Calculated properties

Q: What does rev-vdW-DF2//r²SCAN+rVV10 give for the reaction C4H7O2* + H* → C3H8 + CO2* at a full inhibitor layer of butanoic acid (bound by nPrCOOH + OH* → C4H7O2* + H2O; 3.4 per nm²) on amorphous SiO2 with 4.1 OH per nm² (1.45 nm² cell) (remark: r2SCAN+rVV10 missed its lab check on layers' densities and losses; a higher saddle may lie on the way; one patch of a glass that a learned potential made; the slab has a lower form)?
A: The energy barrier is 3.42 eV.